CoRuNi2 (#12) | DFT-PBE | mean distance d_avg of the 12 nearest atoms from the Ru site 2.553 angstrom